According to r²SCAN, As substituting for Si at the Σ13 (510)[001] symmetric tilt grain boundary in diamond-cubic Si (substituting on the most compressed Si site, charge +1, one solute atom per 1.51 nm²) (remark: not checked against measurements; no finite-size charge correction) has a segregation energy from a substitutional site in bulk Si (negative if bound) of -0.11 eV.